Calculated properties

formula & space group & method & remark & result \\
\hline
CoNi₃Cu₂ & P3m1, No. 156 & MACE-MPA-0 (machine-learned potential) & - & G_Hill 82.85 GPa; polycrystalline Young's modulus (Hill) 215.9 GPa; elastic constant C11 325.9 GPa; elastic constant C12 130.9 GPa; elastic constant C13 100.1 GPa; elastic constant C33 332.9 GPa \\
ordered GaP₀.₈As₀.₂ & Imm2, No. 44 & PET-OMAD-S (machine-learned potential) & - & G_Hill 43.77 GPa; polycrystalline Young's modulus (Hill) 109.9 GPa; Poisson's ratio νH in the Hill approximation 0.255; HV (empirical estimate) 6.609 GPa; polycrystalline longitudinal elastic wave velocity vl 5.494 km/s; aggregate shear-wave velocity VS 3.148 km/s \\
Zr₂VWCo₂Si₄ & C222, No. 21 & SevenNet-0 (machine-learned potential) & - & G_Hill 28.96 GPa; polycrystalline Young's modulus (Hill) 82.46 GPa; ω_max(Γ) of the simulation cell 490.0 cm⁻¹; mixing enthalpy with respect to I4̄m2 ZrWCoSi₂ and I4̄m2 ZrVCoSi₂ 0.129 meV atom⁻¹; Poisson's ratio νH in the Hill approximation 0.424; polycrystalline longitudinal elastic wave velocity vl 5.502 km/s \\
CoBiTe & Pmn2₁, No. 31 & SevenNet-0 (machine-learned potential) & doubtful: it relaxed to a cell whose proportions differ from the given one's by over 8% & G_Hill 20.51 GPa; polycrystalline Young's modulus (Hill) 56.76 GPa; Poisson's ratio νH in the Hill approximation 0.383; polycrystalline longitudinal elastic wave velocity vl 3.346 km/s; aggregate shear-wave velocity VS 1.455 km/s; Debye temperature ΘD from the average sound velocity 173.1 K \\